First-principles data

Calculations on SrAl2S4 [I422] with MS2 yield an average electron effective mass of 0.59 m0.
With PBEsol+DMFT, we obtain for WCo7 [Fm-3m] a calculated bandgap energy of 0.0 eV.